| crystal | space group | case | theory | E_surf [J/m^2] |
|---|---|---|---|---|
| La6TaO12 | R-3 | (31-42) surface | DFT (r2SCAN) | 0.77 |
| (021) ScAlO₃ perovskite surface | Pnma | - | DFT (r2SCAN) | 1.83 |